Calculated properties

1. Hf2InN2 (space group #10): r2SCAN+D3(BJ) (remark: doubtful: the cell and its end members may not have kept one structure) mixing energy relative to In3N2 and Hf3N2 in the R-3m structure -153.3 meV atom⁻¹